DFT results

At the r2SCAN level, a (10-10)-oriented hexagonal SZr surface (No. 194) (slab thickness = 5.8 Å) shows a surface energy σ of 1.05 J m⁻².

At the WC level, a (010)-oriented monoclinic BaClSb surface (No. 9) (slab thickness = 5.3 Å) (remark: doubtful: it includes the strain energy of another functional's geometry) shows a surface energy σ of -0.14 J m⁻².

At the PBE level, a (0001)-oriented rhombohedral In2O3 surface (slab thickness = 4.8 Å) (remark: doubtful: it includes the strain energy of another functional's geometry) shows a surface energy σ of 1.13 J m⁻².

According to r2SCAN, a (100)-oriented monoclinic MgO5Zn4 surface (No. 12) (slab thickness = 4.3 Å) has a surface energy σ of 2.18 J m⁻².

At the optB88-vdW level, a (101)-oriented tetragonal As2BaCu2 surface (No. 139) (slab thickness = 11.8 Å) (remark: doubtful: it includes the strain energy of another functional's geometry) shows a surface energy σ of 0.76 J m⁻².

Measurements on W (Im-3m) find a mean surface energy of 2.9 J/m² (crystal-vapour). According to SevenNet-l3i5 (machine-learned potential), a (111)-oriented bcc W surface (slab thickness = 5.5 Å) has a surface energy σ of 5.72 J m⁻².

According to PET-OMat-S+D3(BJ) (machine-learned potential), a (11-20)-oriented trigonal BInPSb surface (No. 156) (slab thickness = 7.8 Å) has a surface energy σ of 0.73 J m⁻².

According to PW91, the (001) surface plane of galena (PbS) (slab thickness = 14.7 Å) (remark: doubtful: it includes the strain energy of another functional's geometry) has a surface energy σ of 0.19 J m⁻².

According to PW91, a (010)-oriented baddeleyite-type NOTa surface (slab thickness = 10.1 Å) (remark: doubtful: it includes the strain energy of another functional's geometry) has a surface energy σ of 3.00 J m⁻².

According to r2SCAN, a (100)-oriented orthorhombic HfO4W surface (No. 31) (slab thickness = 4.6 Å) (remark: doubtful: it includes the strain energy of another functional's geometry) has a surface energy σ of 1.84 J m⁻².

At the PBE level, a (110)-oriented cubic HfPtSi surface (No. 216) (slab thickness = 4.3 Å) shows a surface energy σ of 1.93 J m⁻².

At the PBE level, a (100)-oriented orthorhombic PdPtSi2 surface (No. 31) (slab thickness = 7.2 Å) shows a surface energy σ of 1.38 J m⁻².

According to vdW-DF-cx, the (100) surface of TaNbCTe (Imm2) (6.4 Å film) (remark: doubtful: it includes the strain energy of another functional's geometry) has a surface energy σ of 1.21 J m⁻².

At the LDA level, a (001)-oriented β-SiZr surface (slab thickness = 9.4 Å) (remark: doubtful: it includes the strain energy of another functional's geometry) shows a surface energy σ of 2.12 J m⁻².

At the MACE-MPA-0 (machine-learned potential) level, the (11-20) surface of Zn4SSe2Te (P3m1) (10.0 Å film) shows a surface energy σ of 0.19 J m⁻².

At the r2SCAN level, a (100)-oriented monoclinic GeNiRuSi surface (No. 4) (slab thickness = 14.0 Å) shows a surface energy σ of 1.64 J m⁻².

According to PET-OMat-S (machine-learned potential), a (100)-oriented tetragonal CaFeMnP2 surface (No. 119) (slab thickness = 3.8 Å) has a surface energy σ of 1.47 J m⁻².

According to PBEsol, a (10-10)-oriented hexagonal NZr surface (No. 194) (slab thickness = 11.0 Å) has a surface energy σ of 2.39 J m⁻².

Measurements on O2Si (phase not stated) find a mean surface energy of 0.307 J/m² (silica). At the PBEsol level, a (110)-oriented orthorhombic O2Si surface (No. 20) (slab thickness = 4.4 Å) (remark: doubtful: it includes the strain energy of another functional's geometry) shows a surface energy σ of 0.56 J m⁻².

At the PET-MAD-S 1.6 (machine-learned potential) level, a (11-20)-oriented trigonal CGeSi2 surface (No. 156) (slab thickness = 8.5 Å) shows a surface energy σ of 0.43 J m⁻².

At the PBE+D3(BJ) level, a (001)-oriented orthorhombic Al2CuMg surface (No. 63) (slab thickness = 10.7 Å) (remark: doubtful: it includes the strain energy of another functional's geometry) shows a surface energy σ of 1.84 J m⁻².

At the SCAN level, a (11-20)-oriented rhombohedral Mg4Se3Te surface (No. 160) (slab thickness = 6.5 Å) (remark: doubtful: it includes the strain energy of another functional's geometry) shows a surface energy σ of 0.50 J m⁻².

At the revPBE level, a (110)-oriented CsCl-type AgLi surface (No. 221) (slab thickness = 13.5 Å) (remark: doubtful: it includes the strain energy of another functional's geometry) shows a surface energy σ of 0.51 J m⁻².

According to PBEsol, a (010)-oriented orthorhombic AuCuSn2 surface (No. 44) (slab thickness = 15.7 Å) has a surface energy σ of 1.18 J m⁻².

At the SevenNet-0 (machine-learned potential) level, the (100) surface of Au3In (Pmmn) (7.1 Å film) shows a surface energy σ of 0.45 J m⁻².

According to PBE, a (010)-oriented orthorhombic CoNiSi2 surface (No. 26) (slab thickness = 17.5 Å) has a surface energy σ of 2.92 J m⁻².

At the rev-vdW-DF2 level, a (100)-oriented monoclinic BCTi2 surface (No. 11) (slab thickness = 13.1 Å) (remark: doubtful: it includes the strain energy of another functional's geometry) shows a surface energy σ of 1.93 J m⁻².

When O2Ti (rutile, P42/mnm) is measured, the mean surface energy is 2.2 J/m² (surface enthalpy). At the r2SCAN level, a (100)-oriented rutile O2Ti surface (No. 136) (slab thickness = 11.5 Å) (remark: doubtful: it includes the strain energy of another functional's geometry) shows a surface energy σ of 0.99 J m⁻².

At the LDA level, the (001) surface of ZrTiO4 (P2/c) (10.2 Å film) (remark: doubtful: it includes the strain energy of another functional's geometry) shows a surface energy σ of 1.38 J m⁻².

At the PBE level, a (0001)-oriented trigonal Te surface (No. 152) (slab thickness = 8.0 Å) shows a surface energy σ of 0.56 J m⁻².

In experiments on Cu (Fm-3m), the mean surface energy is 1.72 J/m² (solid at melting point). At the PBE level, a (001)-oriented cubic Cu surface (No. 225) (slab thickness = 21.7 Å) shows a surface energy σ of 1.44 J m⁻².

Measurements on CSi (phase not stated) find a mean surface energy of 2.8 J/m² (ceramic). According to PBEsol, a (11-20)-oriented trigonal CSi surface (No. 156) (slab thickness = 6.2 Å) (remark: doubtful: it includes the strain energy of another functional's geometry) has a surface energy σ of 2.76 J m⁻².